Computed values

| compound | system | theory | remark | result |
|---|---|---|---|---|
| amorphous In-Ga-Zn-O (In:Ga:Zn = 2:3:1) | O atom (bonded to 2 Ga and 1 Zn at 1.80 to 1.96 Å), pristine structure from quench run 7 | r2SCAN meta-GGA | such values missed their lab check; a learned potential made the glass | ¹⁷O C_Q 4.99 MHz; asymmetry parameter of the nuclear quadrupole interaction 0.54 |
| Ga-Zn-O in the amorphous phase (Ga:Zn at. ratio 1:1) | O atom (bonded to 1 Ga and 2 Zn at 1.82 to 1.92 Å), pristine structure from quench run 5 | HSE06 on r2SCAN geometries | such values missed their lab check; a learned potential made the glass | ¹⁷O C_Q 5.43 MHz |
| Ga-Zn-O in the amorphous phase (Ga:Zn at. ratio 2:1) | O atom (bonded to 2 Ga and 1 Zn at 1.84 to 1.94 Å), pristine structure from quench run 8 | r2SCAN meta-GGA | such values missed their lab check; a learned potential made the glass | ¹⁷O C_Q 4.39 MHz; asymmetry parameter of the nuclear quadrupole interaction 0.54 |
| amorphous In-Ga oxide (In:Ga = 1:2) | O atom (bonded to 3 Ga; 3.42 Å from the defect) at interstitial H (charge -1; as a hydroxyl; nearest metals Ga at 2.5 Å, In at 2.7 Å, Ga at 3.1 Å, In at 3.2 Å and Ga at 3.2 Å) | LAK on r2SCAN geometries | such values missed their lab check; a learned potential made the glass; the structure isn't a minimum in HSE06; metals trap two of the electrons, and in HSE06 such forms are almost never as stable as charge +1; includes a lasting rearrangement of the glass | ¹⁷O C_Q 5.50 MHz |
| Ga-Zn-O in the amorphous phase (Ga:Zn at. ratio 5:1) | O atom (bonded to 3 Ga; 3.25 Å from the defect) at an O vacancy (charge 0; the missing O was bonded to 3 Ga; nearest metals Ga at 1.5 Å, Ga at 1.6 Å, Ga at 2.3 Å, Ga at 3.4 Å and Ga at 3.4 Å) | r2SCAN meta-GGA | such values missed their lab check; a learned potential made the glass | ¹⁷O C_Q 5.10 MHz; asymmetry parameter of the nuclear quadrupole interaction 0.30 |
| In-Zn-O in the amorphous phase (In:Zn at. ratio 1:1) | O atom (bonded to 3 In and 1 Zn; 3.94 Å from the defect) at interstitial H (charge -1; as a hydroxyl; nearest metals In at 2.5 Å, In at 2.5 Å, In at 2.7 Å, Zn at 2.8 Å and In at 2.9 Å) | HSE06 on r2SCAN geometries | such values missed their lab check; a learned potential made the glass; it may ionize in a larger cell; metals trap two of the electrons, and in HSE06 such forms are almost never as stable as charge +1 | ¹⁷O C_Q -2.32 MHz |
| amorphous In2O3 | O atom (bonded to 3 In at 2.04 to 2.17 Å) (the higher in coupling of 2 such), defect-free, quenched sample 7 | r2SCAN meta-GGA | such values missed their lab check; a learned potential made the glass | ¹⁷O C_Q 5.55 MHz; asymmetry parameter of the nuclear quadrupole interaction 0.40 |
| amorphous In-Ga-Zn oxide (In:Ga:Zn = 2:1:3) | O atom (bonded to 1 In, 1 Ga and 1 Zn; 2.95 Å from the defect) at an O vacancy holding one H (charge -1; as H on metal; the missing O was bonded to 2 In, 1 Ga and 1 Zn; nearest metals In at 2.0 Å, In at 2.2 Å, Zn at 2.5 Å, Ga at 3.0 Å and Zn at 3.1 Å) | r2SCAN meta-GGA | such values missed their lab check; a learned potential made the glass; metals trap two of the electrons, and in HSE06 such forms are almost never as stable as charge +1 | ¹⁷O C_Q 5.43 MHz; asymmetry parameter of the nuclear quadrupole interaction 0.45 |
| In-Ga-O in the amorphous phase (In:Ga at. ratio 2:1) | O atom (neighbours Ga at 1.87 Å (which has 4 O), Ga at 1.91 Å (4 O), In at 2.33 Å (6 O), In at 2.37 Å (7 O); 3.96 Å from the defect) at an O vacancy (charge 0; the missing O was bonded to 3 In and 1 Ga; nearest metals In at 2.0 Å, In at 2.1 Å, In at 2.1 Å, Ga at 2.3 Å and Ga at 4.0 Å) | LAK on r2SCAN geometries | such values missed their lab check; a learned potential made the glass; it may ionize in a larger cell | ¹⁷O C_Q -3.84 MHz; asymmetry parameter of the nuclear quadrupole interaction 0.14 |
| amorphous In-Ga-Zn oxide (In:Ga:Zn = 1:2:1) | O atom (bonded to 2 Ga and 1 Zn; 3.20 Å from the defect) at an O vacancy holding one H (charge +1; as H on metal; the missing O was bonded to 1 In, 1 Ga and 1 Zn; nearest metals Zn at 2.0 Å, Ga at 2.0 Å, In at 2.9 Å, Ga at 3.1 Å and Ga at 3.2 Å) | r2SCAN meta-GGA | such values missed their lab check; a learned potential made the glass | ¹⁷O C_Q 5.11 MHz; asymmetry parameter of the nuclear quadrupole interaction 0.10 |
| amorphous In-Ga-Zn-O (In:Ga:Zn = 2:1:1) | O atom (bonded to 3 In; to 4 In without the defect; 1.91 Å from the defect) at interstitial H (charge -1; as a hydroxyl; nearest metals In at 2.4 Å, Ga at 2.5 Å, In at 2.8 Å, In at 2.8 Å and In at 3.2 Å) | LAK on r2SCAN geometries | such values missed their lab check; a learned potential made the glass; it may ionize in a larger cell; metals trap two of the electrons, and in HSE06 such forms are almost never as stable as charge +1; includes a lasting rearrangement of the glass | ¹⁷O C_Q 2.02 MHz |
| Ga-Zn-O in the amorphous phase (Ga:Zn at. ratio 1:2) | O atom (bonded to 4 Zn; 3.60 Å from the defect) at interstitial H (charge +1; as a hydroxyl; nearest metals Zn at 2.3 Å, Zn at 2.4 Å, Ga at 2.5 Å, Zn at 2.5 Å and Zn at 2.5 Å) | HSE06 on r2SCAN geometries | such values missed their lab check; a learned potential made the glass | ¹⁷O C_Q 1.37 MHz |
| amorphous In-Ga oxide (In:Ga = 3:1) | O atom (bonded to 3 In and 1 Ga; 3.86 Å from the defect) at an O vacancy (charge +2; the missing O was bonded to 2 In and 1 Ga; nearest metals Ga at 2.0 Å, In at 2.5 Å, In at 3.0 Å, In at 3.2 Å and Ga at 3.4 Å) | LAK on r2SCAN geometries | such values missed their lab check; a learned potential made the glass; includes a lasting rearrangement of the glass | ¹⁷O C_Q 2.55 MHz |
| Ga-Zn-O in the amorphous phase (Ga:Zn at. ratio 1:5) | O atom (bonded to 1 Ga and 2 Zn; 3.42 Å from the defect) at an O vacancy with one H 2.8 Å away (charge -1; as H on metal; the missing O was bonded to 1 Ga and 2 Zn; the metals nearest to the vacant site are Zn at 1.5 Å, Ga at 1.6 Å, Zn at 1.9 Å, Zn at 3.2 Å and Zn at 3.5 Å) | r2SCAN meta-GGA | such values missed their lab check; a learned potential made the glass; metals trap two of the electrons, and in HSE06 such forms are almost never as stable as charge +1 | ¹⁷O C_Q 4.12 MHz; asymmetry parameter of the nuclear quadrupole interaction 0.21 |
| In-Ga-O in the amorphous phase (In:Ga at. ratio 1:1) | O atom (bonded to 2 In and 2 Ga; 2.23 Å from the defect) at an O vacancy (charge +2; the missing O was bonded to 1 In and 2 Ga; nearest metals In at 2.2 Å, Ga at 2.4 Å, Ga at 2.8 Å, In at 2.9 Å and In at 3.4 Å) | LAK on r2SCAN geometries | such values missed their lab check; a learned potential made the glass; includes a lasting rearrangement of the glass | ¹⁷O C_Q -2.50 MHz |
| amorphous In-Ga-Zn-O (In:Ga:Zn = 3:2:1) | O atom (bonded to 3 In at 2.04 to 2.10 Å), pristine structure from quench run 5 | HSE06 on r2SCAN geometries | such values missed their lab check; a learned potential made the glass | ¹⁷O C_Q 5.55 MHz |